Simulation summary

diamond cubic Si in Fd-3m, Al on Si's site next to Au on Si's site, net spin 1 μB at charge +1 and 2 μB at charge 0 / HSE06 (remark: the spin is unsure; such barriers missed their lab check, and real ones can be far lower) / Marcus barrier for hole capture in charge state 0: 0.02 eV
alpha-Al2O3 in R-3c, No. 167, O-site S, total magnetic moment 0 μB for q = +2 and 1 μB for q = +1 / DD-r2SCAN (remark: one charge is never the lowest (negative U); a lower electronic state was found; one vibration describes it poorly; such barriers missed their lab check, and real ones can be far lower) / activation barrier for capture of an electron at charge +2, Marcus model: 1.34 eV / classical thermal barrier for hole capture from the 1D configuration-coordinate model, starting charge state +1: 0.00 eV / Marcus barrier for hole capture in charge state +1: 0.01 eV
wurtzite AlN in P6_3mc, No. 186, N-site Ge, total magnetic moment 0 μB for q = +5 and 1 μB for q = +4 / HSE06 (remark: one charge is never the lowest (negative U); an unsure charge correction; the carrier changes its orbital on the way; one vibration describes it poorly; such barriers missed their lab check, and real ones can be far lower) / activation barrier for capture of an electron at charge +5, Marcus model: 0.93 eV / classical thermal barrier for hole capture from the 1D configuration-coordinate model, starting charge state +4: 0.05 eV / Marcus barrier for hole capture in charge state +4: 0.00 eV
beta-Si3N4, Si-site Pd, total magnetic moment 3 μB for q = -1 and 2 μB for q = -2 / DD-r2SCAN (remark: the spin is unsure; such barriers missed their lab check, and real ones can be far lower) / Marcus barrier for hole capture in charge state -2: 2.03 eV
wurtzite GaN in P6_3mc, No. 186, Ga-site Cu, total magnetic moment 2 μB for q = 0 and 1 μB for q = -1 / HSE06 (remark: the carrier changes its orbital on the way; such barriers missed their lab check, and real ones can be far lower) / activation barrier for capture of an electron at charge 0, Marcus model: 1.85 eV / Marcus barrier for hole capture in charge state -1: 0.19 eV
alpha-quartz SiO2 in P3221, interstitial Pt, net spin 1 μB at charge +1 and 0 μB at charge 0 / DD-r2SCAN (remark: such barriers missed their lab check, and real ones can be far lower) / activation barrier for capture of an electron at charge +1, Marcus model: 1.40 eV / Marcus barrier for hole capture in charge state 0: 2.03 eV
4H-SiC, C-site Cl, hexagonal C site, spin moment 0 μB in charge state +1 and 1 μB in charge state 0 / HISS (remark: the spin is unsure; such barriers missed their lab check, and real ones can be far lower) / activation barrier for capture of an electron at charge +1, Marcus model: 0.00 eV / Marcus barrier for hole capture in charge state 0: 1.52 eV
monoclinic ZrO2, Zr-site Hg, total magnetic moment 1 μB for q = -1 and 0 μB for q = -2 / DD-r2SCAN (remark: one charge is never the lowest (negative U); the carrier changes its orbital on the way; the host also self-traps holes; such barriers missed their lab check, and real ones can be far lower) / Marcus barrier for hole capture in charge state -2: 0.16 eV
monoclinic HfO2 in P2_1/c, No. 14, O-site P, O site in a shell of 3 Hf, mean radius 2.08 Å, charge states +6 and +5 with net moments of 1 μB and 0 μB respectively, the +5 state being metastable / r²SCAN (remark: it has rearranged away from the named sites; one charge is never the lowest (negative U); an unsure charge correction; one vibration describes it poorly; from an extrapolated curve; such barriers missed their lab check, and real ones can be far lower) / activation barrier for capture of an electron at charge +6, Marcus model: 0.51 eV
C in Fd-3m, Ru on C's site, net spin 0 μB at charge 0 and 1 μB at charge -1 / HISS (remark: such barriers missed their lab check, and real ones can be far lower) / activation barrier for capture of an electron at charge 0, Marcus model: 0.07 eV
InGaZnO4 in P2/m, No. 10, defect pair of O-site N and a vacant O site, ordered cations, at the O sites with nearest neighbours 2 Ga + 2 Zn (d_avg = 1.99 Å) and 2 Ga + 2 Zn (d_avg = 2.03 Å), spin moment 1 μB in the 0 charge state and 0 μB in the -1 charge state / r²SCAN (remark: one charge is never the lowest (negative U); one charge would lose its carrier to a band; from an extrapolated curve; such barriers missed their lab check, and real ones can be far lower) / activation barrier for capture of an electron at charge 0, Marcus model: 0.24 eV / classical thermal barrier for hole capture from the 1D configuration-coordinate model, starting charge state -1: 0.30 eV / Marcus barrier for hole capture in charge state -1: 0.28 eV
HfZrO4 in Pc, No. 7, Hf-site W, total magnetic moment 1 μB for q = +1 and 2 μB for q = 0 / r²SCAN (remark: the host also self-traps holes; such barriers missed their lab check, and real ones can be far lower) / Marcus barrier for hole capture in charge state 0: 1.08 eV
monoclinic Ga2O3, Ga-site Ag, gallium site having 6 oxygen neighbours, mean distance 2.00 Å, excess of spin-up over spin-down worth 0 μB at charge +2 and 1 μB at charge +1 / r²SCAN (remark: one charge would lose its carrier to a band; from an extrapolated curve; such barriers missed their lab check, and real ones can be far lower) / activation barrier for capture of an electron at charge +2, Marcus model: 2.40 eV
diamond-cubic Ge, lattice vacancy, total magnetic moment 2 μB for q = -2 and 1 μB for q = -3 / HSE06 (remark: the spin is unsure; such barriers missed their lab check, and real ones can be far lower) / activation barrier for capture of an electron at charge -2, Marcus model: 0.10 eV / Marcus barrier for hole capture in charge state -3: 1.26 eV
zinc-blende GaAs in F-43m, P on Ga's site, net spin 0 μB at charge +2 and 1 μB at charge +1 / DD-r2SCAN (remark: such barriers missed their lab check, and real ones can be far lower) / activation barrier for capture of an electron at charge +2, Marcus model: 0.32 eV / classical thermal barrier for hole capture from the 1D configuration-coordinate model, starting charge state +1: 0.29 eV / Marcus barrier for hole capture in charge state +1: 0.26 eV
bixbyite In2O3, In-site Fe, indium site having 6 oxygen neighbours, mean distance 2.19 Å, excess of spin-up over spin-down worth 4 μB at charge +1 and 5 μB at charge 0 / DD-r2SCAN (remark: the host also self-traps holes; such barriers missed their lab check, and real ones can be far lower) / Marcus barrier for hole capture in charge state 0: 0.00 eV
sinoite (Si2N2O), vacant Si site, overall spin moment 1 μB when the defect charge is -1, 0 μB when it is -2, metastable arrangement when it is -1 / DD-r2SCAN (remark: one charge is never the lowest (negative U); such barriers missed their lab check, and real ones can be far lower) / Marcus barrier for hole capture in charge state -2: 0.83 eV